[GFN1-xTB (tight binding)] rock-salt TiN (Fm-3m), +2% biaxial strain in the (001) plane (remark: without LO-TO splitting): top optical phonon = 327 cm-1
[PET-MAD-S 1.6 (machine-learned potential)] orthorhombic AgSbF₄ (Cmmm, #65) (remark: without LO-TO splitting): top optical phonon = 435 cm-1
[DFT (PBEsol)] tetragonal InAl₂As₃ (I4̄m2, #119), keeping the InAl₂Sb₃ lattice (remark: without LO-TO splitting): top optical phonon = 290 cm-1
[MACE-MPA-0 (machine-learned potential)] tetragonal SnWO₅ (I4mm, #107) (remark: without LO-TO splitting): top optical phonon = 929 cm-1
[DFT (PBE)] ordered Sn₀.₅Ge₀.₅Se, two-dimensional structure (remark: without LO-TO splitting): top optical phonon = 215 cm-1
[r2SCAN+rVV10] P2Se3 (R-3m) (remark: without LO-TO splitting): top optical phonon = 367 cm-1
[PET-MAD-S 1.6+D3(BJ) (machine-learned potential)] trigonal Al₄TeSe₂S (P3m1, #156) (remark: without LO-TO splitting): top optical phonon = 452 cm-1
[SevenNet-0+D3(BJ) (machine-learned potential)] rhombohedral WSeTe (R3m, #160) (remark: without LO-TO splitting): top optical phonon = 246 cm-1